Calculated properties

r2SCAN on HSE06 geometries predicts that Ge at a substitutional site adjacent to the Fe interstitial (Ge_Si–Fe_i) in diamond cubic Si (charge +1, spin 3/2, about Cs symmetry, nucleus: Si with 4 Si at 2.35 to 2.39 Å and 1 Fe at 2.78 Å, 2.78 Å from the atom with the most spin, mean of 2 alike) (remark: the isotropic part lacks core polarization) has a ²⁹Si Fermi contact term of -3.78 MHz and a ²⁹Si anisotropic HFCC A_aniso (A∥ = A_iso + 2A_aniso) of 0.89 MHz.